Compound & Case & Functional & Remark & Result \\
\hline
reaction of H₃PO₄ with Si(OSiH₃)(OH)₂–OSiH₃ (model compound for SiO₂) that cleaves the Si–O linkage in aqueous solution & 1 further explicit water, etchant at 1 mol/L, an alternative to the lowest path found, associative path & ωB97M-V/SMD//B3LYP-D4 & this method missed its lab check; a structure keeps a stray imaginary mode & effective activation Gibbs energy at 25 °C (maximum rise above the lowest preceding minimum, reactants included) 82.2 kJ mol⁻¹ \\
Si–Si bond rupture on H₂O attack in aqueous medium (silicon represented by the cluster Si(SiH₃)(OH)₂–SiH₃) & no further explicit waters, etchant at 1 mol/L, direct path with no adduct & ωB97M-V/C-PCM//B3LYP-D4 & this method missed its lab check & effective activation Gibbs energy at 25 °C (maximum rise above the lowest preceding minimum, reactants included) 138.8 kJ mol⁻¹; log10 of the per-bond transition state theory rate in s⁻¹ at 25 °C in pure H2O -11.5 \\
aqueous cleavage of the Si-O bond of Si(OSiH3)2(O⁻)-OSiH3 (a cluster model of SiO2 in an alkali) by water & 3 further explicit waters, in pure water, associative path & ωB97M-V/SMD//B3LYP-D4 & this method missed its lab check & effective activation Gibbs energy at 25 °C (maximum rise above the lowest preceding minimum, reactants included) 68.5 kJ mol⁻¹; log10 of the per-bond transition state theory rate in s⁻¹ at 25 °C in pure H2O 0.8 \\
the aqueous cleavage of the Ga-O bond of Ga(OH)2(H2O)-OIn(OH)2(H2O) (a cluster model of an oxide of In, Ga, Zn or Sn, such as IGZO or ITO) by HF2⁻ & 3 further explicit waters, etchant at 1 mol/L, a path on which the metal first binds the new group & ωB97M-V/SMD//B3LYP-D4 & this method missed its lab check; rough, as its top isn't a saddle; the metal has fewer neighbors than in many solids, so may react far more easily than its film; the metal may hold too few waters; ωB97M-V's barriers on metals are below measured ones; forms with a further bridge, which can be much lower, were left out & effective activation Gibbs energy at 25 °C (maximum rise above the lowest preceding minimum, reactants included) 37.5 kJ mol⁻¹; lg(k/s⁻¹) per bond from Eyring theory at 25 °C and c(etchant) = 1 mol/L 6.2 \\
Si-H cleavage step Si(OH)₃-H + HF + H₃O⁺ in water & 3 further explicit waters, etchant at 1 mol/L, its parts already together, associative path & PBE0-D3(BJ)/SMD//B3LYP-D4 & this method missed its lab check & effective activation Gibbs energy at 25 °C (maximum rise above the lowest preceding minimum, reactants included) 69.8 kJ mol⁻¹; per-bond log10 TST rate (rate in s⁻¹) for 1 M preassociated etchant at T = 25 °C 0.6 \\
In silicate In-O scission by HF₂⁻ (In(OH)₂(H₂O)-OSi(OH)₃ cluster, aqueous phase) & 3 further explicit waters, etchant at 1 mol/L, an alternative to the lowest path found, a path on which the metal first binds the new group & ωB97M-V/SMD//B3LYP-D4 & this method missed its lab check; the metal has fewer neighbors than in many solids, so may react far more easily than its film; the metal may hold too few waters; ωB97M-V's barriers on metals are below measured ones; forms with a further bridge, which can be much lower, were left out & effective activation Gibbs energy at 25 °C (maximum rise above the lowest preceding minimum, reactants included) 41.2 kJ mol⁻¹ \\
the aqueous oxidation of the Si-Ge bond of Si(OH)-Ge at a corner of a ten-atom cage cut from silicon and capped with H, as on a (111) face, with Si elsewhere (a cluster model of SiGe) by H2O2 & 3 further explicit waters, etchant at 1 mol/L, multistep oxidation & PBE0-D3(BJ)/SMD//B3LYP-D4 & this method missed its lab check; ωB97M-V's barriers for Ge and SiGe are far above those from measured etch rates & effective activation Gibbs energy at 25 °C (maximum rise above the lowest preceding minimum, reactants included) 83.1 kJ mol⁻¹; lg(k/s⁻¹) per bond from Eyring theory at 25 °C and c(etchant) = 1 mol/L -1.8 \\
the aqueous cleavage of the Si-O bond of Si(CH3)(OH)2-OH (a cluster model of a low-k organosilicate) by water & 3 further explicit waters, in pure water, associative path & LC-ωPBE-D3(BJ)/SMD//B3LYP-D4 & this method missed its lab check & effective activation Gibbs energy at 25 °C (maximum rise above the lowest preceding minimum, reactants included) 116.1 kJ mol⁻¹; log10 of the per-bond transition state theory rate in s⁻¹ at 25 °C in pure H2O -7.6 \\